Computed values

Within r²SCAN, the (110) surface plane of cubic YbHg (space group Pm-3m) (10.4 Å film) is found to have a surface energy of 0.86 J/m². triclinic CuAgAl2S2Te2 (space group P1) was studied in HSE06, where its energy of formation equals -0.68 eV per atom. Substitutional titanium on the arsenic site (TiAs) in a sheet of InAsS3 (1 in 4) was studied in MACE-MPA-0 (machine-learned potential), where its substitution energy equals -2.98 eV. Within B3PW91, Sr2CdSb2 (space group Cmc21) is found to have a theoretical band gap of 1.56 eV. Within r²SCAN, a neutral missing aluminum atom (VAl) in rhombohedral Hf2Ti3Al2C3 (space group R-3m) (40-atom cell) is found to have a density of states within about 0.4 eV of the Fermi level of 0.375 states/eV per atom. A neutral missing gold atom (VAu) in tetragonal ScIrAu2 (space group P4/mmm) (32-atom cell) was studied in r²SCAN, where its density of states within about 0.4 eV of the Fermi level equals 0.237 states/eV per atom. The (010) surface plane of orthorhombic LaZn2GaGe (space group Imm2) (4.3 Å film) was studied in HSE06, where its work function equals 4.22 eV. Within PBEsol+DMFT, the (100) surface plane of tetragonal La2Ni2Ga (space group P4/mbm) (3.6 Å film) is found to have a theoretical band gap of 0.00 eV. A neutral missing phosphorus atom (VP) (next to 2 Ga and 2 In) in monoclinic In3GaP2Sb2 (space group Pm) (32-atom cell, from the pure elements) was studied in r²SCAN+D3(BJ)+SOC (remark: doubtful: it includes the strain energy of another functional's geometry), where its defect formation energy equals 1.53 eV. A neutral missing platinum atom (VPt) in cubic Mo6PtAg (space group Pm-3) (32-atom cell, from the pure elements) was studied in PBEsol, where its defect formation energy equals 3.90 eV. Substitutional palladium on the boron site (PdB) in wurtzite BP (space group P6_3mc) (1 in 36) was studied in r²SCAN, where its lattice constant a equals 3.200 Å, its lattice constant c equals 5.349 Å, its mean distance from the doped site to its 4 nearest neighbours equals 2.216 Å and its change in volume per atom equals 1.583 %. Within HSE06, Zn substituting for Mg in MgMnSn (space group P4/nmm) (1 in 8) is found to have a density of states within about 0.4 eV of the Fermi level of 0.274 states/eV per atom, a spin polarisation near the Fermi level of -15.36 %, a net spin moment of the cell of 33.41 μB and a largest spin moment on one atom of 4.389 μB.